Sn₂MgBr₆ (No. 12)
functional: M06-SX
computed direct band gap: 3.902 eV
hole effective mass mh* harmonically averaged over directions: 1.083 m_0

GeClF3 (Cmc21), at 3 GPa
functional: optB88-vdW
electron effective mass: 0.59 m_0

Pb₂TeSe₆ (No. 12)
functional: rev-vdW-DF2
enthalpy of formation: -0.1 eV per atom

MoFeCo4Al2 (R-3m)
functional: MACE-MPA-0 (machine-learned potential)
bulk elastic modulus: 229 GPa

ordered In₁.₂₅Ga₀.₂₅Al₀.₅NSb (No. 6)
functional: TASK
density of states N(E) averaged over approximately EF ± 0.4 eV: 0.174 states/eV per atom

C₃H₉ClSi (No. 11), +1% biaxial strain in the (100) plane
functional: HSE06+D3
first-shell Cl bond distance (max.): 2.100 angstrom
out-of-plane strain ε⊥ for the (100) orientation: -0.370 %

TlNiS (No. 12)
functional: GGA-PBEsol
bulk elastic modulus: 39 GPa

CuTmGe (No. 186), +1.2% uniaxial strain along [11-20]
functional: GGA-PBEsol
mean atomic volume: 18 Å³ per atom

ordered BaZr₀.₅Hf₀.₅O₃ (No. 123)
functional: GGA-PBEsol
D_calc: 7.362 g/cm3
mean nearest-neighbour (NN) spacing: 2.249 angstrom
a: 4.164 angstrom
c: 8.330 angstrom
average Hf-site bond length (6 nearest neighbors): 2.077 angstrom

beta-tridymite SiO₂ (No. 194), +3.6% shear strain between [1-100] and [0001]
functional: BLYP
electron effective mass: 0.61 m_0
experimental value: SiO2 (amorphous): electron mass 0.5 m_e (film, tunnelling effective mass, thermally grown thin oxide, Fowler-Nordheim tunnelling)

Al₄Ni₅W (No. 123)
functional: PET-MAD-S 1.6 (machine-learned potential)
mean atomic volume: 12 Å³ per atom

Gd₂Si₂O₇ (No. 12)
functional: MS1
remark: doubtful
hole effective mass mh* harmonically averaged over directions: 1.234 m_0

GaNaGeO₄ (No. 82)
functional: GGA-PBEsol
c13: 38.50 GPa
c33: 46.25 GPa
c44: 31.08 GPa
Poisson's ratio (Hill): 0.294
longitudinal acoustic velocity (polycrystalline average): 4.499 km/s
aggregate shear-wave velocity VS: 2.429 km/s

GaBSi₄Sb₂ (No. 82)
functional: GGA-PBEsol
density of states N(E) averaged over approximately EF ± 0.2 eV: 0.075 states/eV per atom

MnGa4 (Im-3m), -1% biaxial strain in the (110) plane
functional: PBEsol+SOC
remark: not the ground state
total magnetic moment per atom: 0.1 μ_B/atom

CuAg₇ (No. 166), -1% biaxial strain in the (0001) plane
functional: N12
density of states N(E) averaged over approximately EF ± 0.2 eV: 0.265 states/eV per atom